Cd$_{3}$Sn$_{3}$S$_{4}$Se$_{2}$ in C2/m | DFT-PBEsol | density: 5.971 g cm⁻³ | average nearest-neighbour interatomic distance: 2.759 Å | lattice constant a: 17.38 Å | b lattice parameter: 4.027 Å | unit-cell parameter c: 7.961 Å | lattice angle β of the conventional cell: 102.1 °
NbCr$_{2}$MnO$_{8}$ in Cm | DFT-r2SCAN | density: 4.519 g cm⁻³ | average nearest-neighbour interatomic distance: 1.854 Å | lattice constant a: 12.20 Å | b lattice parameter: 3.793 Å | unit-cell parameter c: 6.328 Å | lattice angle β of the conventional cell: 107.6 °